At the HSE06, as a correction to r²SCAN level, the (20-1) surface of La4Y2O9 [C2/m] shows a HSE06 ionisation potential (IP) of 6.65 eV and a HSE06 electron affinity of 1.67 eV.

According to HSE06, as a correction to r²SCAN+rVV10, the GeMgO6Te (11-20) surface [P-31c] has a HSE06 ionisation potential (IP) of 9.70 eV and a HSE06 electron affinity of 4.94 eV.

At the HSE06, as a correction to r²SCAN+rVV10 level, the Bi2O8ScY (21-1) surface [P2/c] shows a HSE06 ionisation potential (IP) of 8.38 eV and an EA (HSE06, most stable surface) of 5.83 eV.

According to HSE06, as a correction to r²SCAN+rVV10, the (001) surface of CuIn2SbF14 [P-1] has a HSE06 ionisation potential (IP) of 12.47 eV and an EA (HSE06, most stable surface) of 9.63 eV.

According to HSE06, as a correction to r²SCAN+rVV10, the AsLiO6Te (10-10) surface [P321] has a HSE06 ionisation potential (IP) of 9.94 eV and a HSE06 electron affinity of 6.29 eV.

According to HSE06, as a correction to r²SCAN+rVV10, the Bi4CaO9 (0001) surface [P-3] has a HSE06 ionisation potential (IP) of 7.78 eV and an EA (HSE06, most stable surface) of 7.27 eV.

At the HSE06, as a correction to r²SCAN+rVV10 level, the N2RaTi (001) surface [P4/nmm] shows a HSE06 ionisation potential (IP) of 1.46 eV and a HSE06 electron affinity of -0.03 eV.

According to HSE06, as a correction to r²SCAN+U+rVV10, the (0001) surface of MnReSbO7 [P-3] has a HSE06 ionisation potential (IP) of 8.75 eV and an EA (HSE06, most stable surface) of 5.61 eV.

At the HSE06, as a correction to r²SCAN+rVV10 level, the Ag2MnSe4Si (010) surface [Pmn21] shows a HSE06 ionisation potential (IP) of 5.85 eV and an EA (HSE06, most stable surface) of 3.84 eV.

According to HSE06, as a correction to r²SCAN+rVV10, the B2O6PbZn (100) surface [P21/c] has a HSE06 ionisation potential (IP) of 8.43 eV and an EA (HSE06, most stable surface) of 5.91 eV.

At the HSE06, as a correction to r²SCAN+rVV10 level, the Al5C4N5Si4 (11-20) surface [P3m1] shows a HSE06 ionisation potential (IP) of 4.83 eV and a HSE06 electron affinity of 3.47 eV.

At the HSE06, as a correction to r²SCAN+rVV10 level, the (0001) surface of Ni2As2O7 [P-3] shows a HSE06 ionisation potential (IP) of 10.45 eV and an EA (HSE06, most stable surface) of 7.80 eV.

According to HSE06, as a correction to r²SCAN, the (010) surface of LaTaO4 [C2/c] (against: SiC) has a HSE06 ionisation potential (IP) of 7.89 eV and a HSE06 electron affinity of 2.21 eV.

According to HSE06, as a correction to r²SCAN+rVV10, the AlAsK2S (010) surface [Pbam] (atoms: as cut) has a HSE06 ionisation potential (IP) of 3.14 eV and a HSE06 electron affinity of 0.50 eV.

According to HSE06, as a correction to r²SCAN+rVV10, the tetragonal perovskite KNbO3 (100) surface (against: water) (remark: about 1.8 eV more on a face of like energy; a learned potential puts a cut that couldn't be used 0.21 J/m² lower) has a HSE06 ionisation potential (IP) of 5.62 eV and a HSE06 electron affinity of 2.71 eV.

According to HSE06, as a correction to r²SCAN+rVV10, the O5Pb2U (011) surface [Immm] has a HSE06 ionisation potential (IP) of 6.25 eV and a HSE06 electron affinity of 3.05 eV.

According to HSE06, as a correction to r²SCAN+rVV10, the (010) surface of GeSi17C18 [Pm] (against: water) has a HSE06 ionisation potential (IP) of 6.25 eV and a HSE06 electron affinity of 3.21 eV.

At the HSE06, as a correction to r²SCAN level, the HfLaO6Ta (210) surface [Pna21] (against: SiC) (remark: about 0.6 eV more on a face of like energy) shows a HSE06 ionisation potential (IP) of 7.14 eV and a HSE06 electron affinity of 1.38 eV.

According to HSE06, as a correction to r²SCAN, the As4ClCs3O12Ta2 (001) surface [P-1] has a HSE06 ionisation potential (IP) of 4.91 eV and a HSE06 electron affinity of 0.44 eV.

At the HSE06, as a correction to r²SCAN+rVV10 level, the CdClHO (0001) surface [P-3m1] shows a HSE06 ionisation potential (IP) of 8.82 eV and an EA (HSE06, most stable surface) of 5.36 eV.

At the HSE06, as a correction to r²SCAN+rVV10 level, the (01-1) surface of Bi2O(SeO3)(SeO4) [P-1] shows a HSE06 ionisation potential (IP) of 7.35 eV and an EA (HSE06, most stable surface) of 3.20 eV.

At the HSE06, as a correction to r²SCAN+rVV10 level, the AlAs2KLiRb (010) surface [Cmce] shows a HSE06 ionisation potential (IP) of 1.83 eV and an EA (HSE06, most stable surface) of -0.42 eV.

According to HSE06, as a correction to r²SCAN, the HfO4Th (11-1) surface [P2/c] (against: InP) has a HSE06 ionisation potential (IP) of 7.66 eV and a HSE06 electron affinity of 1.32 eV.

At the HSE06, as a correction to r²SCAN+rVV10 level, the (100) surface of NdRhO3 [P21/m] (remark: about 1.9 eV less on a face of like energy; 4f levels left out) shows a HSE06 ionisation potential (IP) of 5.36 eV and an EA (HSE06, most stable surface) of 2.91 eV.